r2SCAN+rVV10 shifted to the HSE06 gap predicts that Cs2CaMgAs2 in Ibam has a calculated E_onset − E_g of 0.41 eV, a direct absorption onset at α = 10 μm⁻¹ of 2.90 eV, an α at 589 nm (direct transitions only) of 0.00 per μm and an ideal solar cell efficiency for a 0.5 μm thick absorber with direct absorption only of 11.2 %.

r2SCAN+rVV10 shifted to the HSE06 gap predicts that MnSb4S7 in C2/m has a calculated E_onset − E_g of 0.12 eV, a direct absorption onset at α = 10 μm⁻¹ of 1.66 eV, an α at 589 nm (direct transitions only) of 26 per μm and an ideal solar cell efficiency for a 0.5 μm thick absorber with direct absorption only of 30.3 %.

r2SCAN+rVV10 shifted to the HSE06 gap gives KLiCeS3 in P2_1/m a calculated E_onset − E_g of 0.24 eV, a direct absorption onset at α = 10 μm⁻¹ of 2.66 eV, an α at 589 nm (direct transitions only) of 0.00 per μm and an ideal solar cell efficiency for a 0.5 μm thick absorber with direct absorption only of 11.8 %.

r2SCAN+rVV10 shifted to the HSE06 gap gives Li2SeI6 in R-3 a calculated E_onset − E_g of 0.01 eV, a direct absorption onset at α = 10 μm⁻¹ of 2.44 eV, an α at 589 nm (direct transitions only) of 0.00 per μm and an ideal solar cell efficiency for a 0.5 μm thick absorber with direct absorption only of 16.0 %.

r2SCAN+rVV10 shifted to the HSE06 gap predicts that BaLa2Se4 in Cmcm has a calculated E_onset − E_g of 0.51 eV, a direct absorption onset at α = 10 μm⁻¹ of 3.17 eV, an α at 589 nm (direct transitions only) of 0.00 per μm and an ideal solar cell efficiency for a 0.5 μm thick absorber with direct absorption only of 10.7 %.

r2SCAN shifted to the HSE06 gap predicts that K2Cd3O4 in C2/c has a calculated E_onset − E_g of 0.04 eV, a direct absorption onset at α = 10 μm⁻¹ of 2.95 eV, an α at 589 nm (direct transitions only) of 0.47 per μm and an ideal solar cell efficiency for a 0.5 μm thick absorber with direct absorption only of 19.4 %.

r2SCAN+rVV10 shifted to the HSE06 gap gives C16H15CdClN2O2S in P-1 a calculated E_onset − E_g of 0.08 eV, a direct absorption onset at α = 10 μm⁻¹ of 2.81 eV, an α at 589 nm (direct transitions only) of 0.00 per μm and an ideal solar cell efficiency for a 0.5 μm thick absorber with direct absorption only of 8.5 %.

r2SCAN+rVV10 shifted to the HSE06 gap predicts that Tl3Dy2ErTe6 in C2/m (remark: 4f levels left out) has a calculated E_onset − E_g of 1.41 eV, a direct absorption onset at α = 10 μm⁻¹ of 2.86 eV, an α at 589 nm (direct transitions only) of 0.068 per μm and an ideal solar cell efficiency for a 0.5 μm thick absorber with direct absorption only of 5.0 %.

r2SCAN shifted to the HSE06 gap gives Ba2NF in P-3m1 a calculated E_onset − E_g of 0.16 eV, a direct absorption onset at α = 10 μm⁻¹ of 3.14 eV, an α at 589 nm (direct transitions only) of 0.00 per μm and an ideal solar cell efficiency for a 0.5 μm thick absorber with direct absorption only of 8.8 %.

r2SCAN shifted to the HSE06 gap gives AgCrZrS4 in P2 a calculated E_onset − E_g of 0.30 eV, a direct absorption onset at α = 10 μm⁻¹ of 2.38 eV, an α at 589 nm (direct transitions only) of 2.4 per μm and an ideal solar cell efficiency for a 0.5 μm thick absorber with direct absorption only of 19.6 %.

r2SCAN+rVV10 shifted to the HSE06 gap gives CsTbSe4 in P4/nbm (remark: 4f levels left out) a calculated E_onset − E_g of 1.16 eV, a direct absorption onset at α = 10 μm⁻¹ of 2.71 eV, an α at 589 nm (direct transitions only) of 0.00 per μm and an ideal solar cell efficiency for a 0.5 μm thick absorber with direct absorption only of 6.4 %.

r2SCAN+rVV10 shifted to the HSE06 gap predicts that KCrS3 in Immm has a calculated E_onset − E_g of 0.44 eV, a direct absorption onset at α = 10 μm⁻¹ of 2.51 eV, an α at 589 nm (direct transitions only) of 0.035 per μm and an ideal solar cell efficiency for a 0.5 μm thick absorber with direct absorption only of 14.3 %.